DFT results

rock-salt scandium monoarsenide [Fm-3m] / r²SCAN (remark: doubtful: it includes the strain energy of another functional's geometry) / E_f: -1.61 eV atom⁻¹; vs experimental value: formation enthalpy = -65.2 kcal/mol, or -1.41 eV/atom (NaCl structure)